Formula & Case & Method & Remark & Work function shift relative to the uncoated surface [eV] \\
\hline
(110) face of bare molybdenum & ordered monolayer of the phosphonic acid C8H19O3P (R-PO(OH)2 → RPO3* + H2, R = octyl), coverage 4.77 molecules nm⁻², 1 per surface cell & r2SCAN+rVV10 on rev-vdW-DF2 geometries & this kind of calculation missed its lab check; such changes were mostly too negative & -1.28 \\
(111) face of bare copper & ordered monolayer of the carboxylic acid C12H22O2 (R-COOH → RCOO* + ½ H2, R = undec-10-enyl), coverage 5.21 molecules nm⁻², 2 per surface cell & optB88-vdW on rev-vdW-DF2 geometries & this kind of calculation missed its lab check; such changes were mostly too negative; noisy by about 0.05 eV & -0.56 \\